Calculations on a sheet of Hf2ZrTiSe8 with DFT-HSE06 yield a valence band maximum below the vacuum level of 6.03 eV. Calculations on tetragonal Fe1 Ga1 N2 (P-4m2) with MACE-MPA-0 (machine-learned potential) (remark: doubtful: the cell and its end members may not have kept one structure) yield a ΔE_mix vs. F-43m GaN and F-43m FeN of 229.6 meV per atom. Calculations on cubic Cd1 Ni3 O4 (Pm-3n) with PET-OMAD-S (machine-learned potential) yield an average volume per atom of 9.8 Å^3/atom. With DFT (LDA), we obtain for a neutral C vacancy defect (Va_C) (site 1 of 2) in rhombohedral Al2 C3 V5 (R-3m) (periodic cell with 40 atoms) a mean density of states in a window of roughly ±0.4 eV centred on EF of 0.577 states/eV per atom. Calculations on a neutral Ni vacancy defect (Vac_Ni) (13-fold site) in orthorhombic Ni5 Si2 (Cccm) (periodic cell with 28 atoms) with DFT-r2SCAN yield a mean density of states in a window of roughly ±0.4 eV centred on EF of 0.560 states/eV per atom. Calculations on F on the Cl site (F_Cl) (2-fold site) in monoclinic Cl6 K2 Pu1 (C2/m) (1 of 24 replaced) with DFT-PBEsol yield a length of lattice vector a of 12.45 Å, a lattice parameter b of 7.200 Å, a c-axis length of 7.345 Å, an average distance from the dopant site to its nearest neighbor of 2.066 Å and a ΔV/V (per-atom volumes) of 0.177 %. Calculations on tetragonal Pt3 V1 Zn2 (P4/mmm) with vdW-DF3-opt1 yield a mean density of states in a window of roughly ±0.2 eV centred on EF of 0.521 states/eV per atom. Calculations on trigonal Mo1 N6 W5 (P3m1) with optPBE-vdW yield a mean density of states in a window of roughly ±0.4 eV centred on EF of 0.670 states/eV per atom. With DFT-r2SCAN, we obtain for the (100) surface of VNi3 (Pmmn) (6.1 Å film) a WF of 5.02 eV. Calculations on tetragonal C2 Hf4 N3 Nb1 (I4mm) with DFT-r2SCAN yield an enthalpy of formation of -1.52 eV/atom. Calculations on O on the N site (O_N) in antiferroelectric potassium cyanide (1 of 8 replaced) with DFT-r2SCAN yield a net μ_spin per cell of 1 μ_B and a largest on-site spin moment of 0.191 μ_B. With rigid-ion Morse (force field), we obtain for cubic Ba3 Ca1 O4 (Pm-3m) (remark: doubtful: the cell and its end members may not have kept one structure) a ΔE_mix vs. Fm-3m BaO and Fm-3m CaO of 122.3 meV per atom.